{"compound": "amorphous InGaZnO₄ surface at a coverage of 6.9 OH per nm²", "system": "N atom (in C4H12HfN2; bonded to 2 C and Hf, and to Ga of the surface) of the adsorbed product of the step O-H* + O-Hf(NMe2)3* → (O)2Hf(NMe2)2* + HNMe2 (earlier: Hf(NMe2)4 binds at O-H and loses NMe2 as HNMe2), θ = 0.86 nm⁻²", "method": "r2SCAN on r2SCAN+rVV10 geometries", "remark": "one small patch, and a learned potential made the glass; the surface is metastable, as it has a lower form; the product may have lower forms", "ground-state partial charge on N from Bader analysis [e]": -1.22, "final-state Bader charge of N, including the core-hole charge [e]": -1.18, "gain in QTAIM electron population of the adsorbate due to the core hole (exaggerates the charge transfer)": 0.34}
{"compound": "bare rutile TiO₂(110)", "system": "ordered monolayer of the phosphonic acid C18H39O3P (R-PO(OH)2 → RPO3H* + H*, R = octadecyl, H* on a surface anion)", "method": "BEEF-vdW on rev-vdW-DF2 geometries", "remark": "this kind of calculation missed its lab check; sensitive to the slab's thickness; at one density or more, not every molecule is bonded to the surface; at one density or more, protons moved, so the layer isn't quite the equation's product", "energetically most favorable coverage on a per-molecule basis (out of 2.61, 3.49 and 5.23) [molecules/nm²]": 2.61}
{"compound": "amorphous oxide of In and Ga in the atomic ratio 2:1", "system": "In atom (bonded to 6 O at 2.08 to 2.45 Å), defect-free quenched configuration #7", "method": "r2SCAN with semicore states", "remark": "such values missed their lab check, which had only other elements; a learned potential made the glass", "¹¹⁵In NMR quadrupolar coupling parameter C_Q [MHz]": 183}
{"compound": "substitutional Ta on Ni sites at the Σ3 (111)[11̄0] STGB in CsCl-structured NiAl", "system": "number of solute atoms per unit GB area = 3.52 nm⁻²", "method": "LAK + Landauer transport", "remark": "the same calculation in r2SCAN missed its lab check on pure metals' clean boundaries; the solute changed the boundary's structure; may not be converged", "solute contribution to the specific grain boundary resistance [fΩ m²]": 0.91, "area-specific resistance [fΩ m²]": 1.63, "mean electron reflection probability [%]": 63.7, "area-normalised Landauer conductance, G/A [×10¹⁵ S/m²]": 0.3913}
{"compound": "Mg on Se's site in free-standing monolayer 2H-WSe2", "method": "r2SCAN+rVV10", "remark": "a lower bound, as the guest's own compounds aren't counted; not checked against measurements", "formation energy of the neutral defect (W-rich, Mg from hcp Mg) [eV]": 2.41, "formation energy of the neutral defect (Se-rich, Mg from hcp Mg) [eV]": 3.22}
{"compound": "reaction Ni(PF3)* → Ni* + PF3* on Ni-terminated δ-Ni2Si(100) (axes b < a < c) precovered with 1.9 PF3 per nm²", "system": "simulation cell of 1.05 nm² in the surface plane", "method": "harmonic transition-state theory on optB88-vdW//rev-vdW-DF2", "remark": "the same calculation in rev-vdW-DF2 missed its lab check on clean surfaces' barriers", "base-10 logarithm of the forward reaction rate constant in s⁻¹ at 200 °C": 3.1, "base-10 logarithm of the forward reaction rate constant in s⁻¹ at 300 °C": 4.8, "base-10 logarithm of the forward reaction rate constant in s⁻¹ at 400 °C": 5.9, "300 °C reverse rate constant per site at unit coverages, log10(k/s⁻¹)": 5.0}
{"compound": "NH₂NH* fragmentation step giving NH₂* + NH* on an Rh(100) slab", "method": "rev-vdW-DF2", "remark": "not checked against measurements", "reaction energy with each species adsorbed separately [eV]": -1.63}
{"compound": "AlN(101̄0) fully covered with Al–NH₂ and N–H groups (one adsorbate per top-layer Al or N)", "system": "band of the rock of NH2 bonded to Al (6 modes per cell) at the reacting site before the step N-H* + MoO2Cl2 → N-MoO2Cl* + HCl, lateral cell size 0.9 nm²", "method": "DFT (PBEsol)", "intensity-weighted centroid of the harmonic frequencies [cm⁻¹]": 731}
{"compound": "Al₂O₃ on (001)-oriented Si", "system": "Si dangling bond (backed by two Si and one O) (charge -1; 0.6 Å into the Si from the interface; nearest its centre are Si at 0.0 Å, O at 1.8 Å and Si at 2.3 Å) in a stack", "method": "PBEsol on HSE06 geometries", "remark": "atoms' shifts narrowly missed their lab check; one small model of the interface", "defect-induced Si 2p XPS binding energy shift in the initial-state approximation, averaged over 2 atoms located 3.9 Å from the center of the defect [eV]": -0.10, "initial-state O 1s binding energy shift due to the defect, for a single atom 3.9 Å from the defect centre [eV]": -0.28}
{"compound": "hydrogen-passivated germanium (001) surface with 2×1 periodicity", "system": "reaction GeH3SiH3(g) + H* → GeH3* + SiH4(g) (exchange with a surface group; the two bonds swap partners) at a surface Sn atom next to Ge, 2.56 nm² slab cell", "method": "rev-vdW-DF2//r2SCAN+rVV10", "remark": "not checked against measurements; the path's product lies well above the lowest", "backward barrier from the adsorbed products [eV]": 0.90}
{"compound": "reaction Ru(dmbd)(CO)3* → Ru(CO)3* + dmbd* on Al-terminated RuAl(100) precovered with 1.9 CH3CH(CH2)CH3 per nm²", "system": "1.61 nm² cell, dmbd: 2,3-dimethylbutadiene", "method": "harmonic transition-state theory on r2SCAN+rVV10//rev-vdW-DF2", "remark": "the same calculation in rev-vdW-DF2 missed its lab check on clean surfaces' barriers; DFT didn't follow the whole path; may be too fast, as any rise to the separated fragments isn't counted", "base-10 logarithm of the forward reaction rate constant in s⁻¹ at 200 °C": 9.0, "base-10 logarithm of the forward reaction rate constant in s⁻¹ at 300 °C": 9.8, "base-10 logarithm of the forward reaction rate constant in s⁻¹ at 400 °C": 10.3}
{"compound": "amorphous oxide of Ga and Zn in the atomic ratio 1:5", "system": "O atom (neighbours Ga at 1.89 Å (which has 4 O), Zn at 1.97 Å (3 O), Zn at 2.06 Å (4 O), Zn at 2.28 Å (5 O); 2.22 Å from the defect) at an O vacancy (charge +2; the missing O was bonded to 4 Zn; nearest metals Zn at 2.1 Å, Zn at 2.4 Å, Zn at 2.6 Å, Zn at 3.0 Å and Ga at 3.2 Å), convolved with a 1 eV broadening function, energies calibrated on the observed peak of ZnO", "method": "LAK with a full core hole on r2SCAN geometries", "remark": "such values missed their lab check; a learned potential made the glass; includes a lasting rearrangement of the glass", "rising-edge energy at 0.25 Mb in the O K-edge absorption spectrum [eV]": 532.13, "O K-edge XAS centroid (528–548 eV) [eV]": 538.30, "energy position of peak 1 of 5 in the O K-edge X-ray absorption near-edge structure [eV]": 533.4, "absorption peak position E_peak at the O K edge (peak 2 of 5) [eV]": 535.0, "photon energy at the 3rd of 5 O K-edge absorption maxima [eV]": 537.7, "location of the 4th of 5 maxima in the O K-edge absorption cross-section [eV]": 541.4}
{"compound": "Q³ α-cristobalite SiO₂(101) surface (4.9 SiOH nm⁻²)", "system": "band of the Si-O stretch of OH bonded to Si (mixed with the bend of OH bonded to Si; motion of the slab's own bonds; 5 modes per cell) at the reacting site before the step Hf-O-H* + AlMe3 → Hf-O-AlMe2* + CH4 (earlier: HfCl4 binds at O-H and loses Cl as HCl, then H2O replaces the grafted group's Cl with OH, releasing HCl (three times)), lateral cell size 1.6 nm²", "method": "rev-vdW-DF2", "remark": "such values missed their lab check in r2SCAN+rVV10", "intensity-weighted centroid of the harmonic frequencies [cm⁻¹]": 904}
{"compound": "hexagonal GeO₂", "system": "point defect Zrᵢ, in the most stable geometry along its diffusion pathway", "method": "HSE06 hybrid DFT", "remark": "a rival form or path lies close; not checked against measurements", "lowest of the three principal elastic dipole components, charge +4, Fermi level pinned to the VBM (positive = lattice dilation) [eV]": -7.2, "second-largest principal value of the elastic dipole tensor Pij at q = +4 with the Fermi level at the valence band edge (positive sign for expansion) [eV]": -3.2, "elastic dipole tensor, max. principal value (q = +4, EF at VBM, > 0 for expansion) [eV]": 2.0}
{"compound": "amorphous HfO₂ surface at a coverage of 6.7 OH per nm²", "system": "C atom (in a molecule with no bond to the surface; bonded to 3 H and Si; one of 6 alike) of intact adsorbed SiMe3(NHSiMe3), θ = 0.84 nm⁻²", "method": "HSE06 ΔSCF on r2SCAN+rVV10 geometries", "remark": "not checked against measurements; one small patch, and a learned potential made the glass", "core-level C 1s binding-energy shift (relative to C bonded to 3 H and Si in gaseous SiMe3(NHSiMe3)) [eV]": -0.80}
{"compound": "β-Si3N4(0001) with 6.0 NH2 and 6.0 NH per nm²", "system": "reaction N-Si(NCO)3* + NH3 → N-Si(NCO)2(NH2)* + HNCO (co-reactant's ligand exchange; following N-H* + Si(NCO)4 → N-Si(NCO)3* + HNCO; the grafted Si is bonded to one NH of the surface), 1.50 nm² cell", "method": "HSE06-D3(BJ)//r2SCAN+rVV10", "remark": "not checked against measurements", "ΔE_ads of the pre-reaction complex (negative when bound) [eV]": -0.34, "net energy change from isolated reactants to isolated products at the most favorable site examined [eV]": 0.36}